DFT results

Ag2ZnSiTe4 (I-42m), gap: HSE06, wavelength: 270, period: 100, width: 30, height: 150 by r²SCAN with the gap of HSE06, with independent particles -> index of refraction of the film at 270 nm 3.04, thin-film extinction coefficient (k) at λ = 270 nm 1.96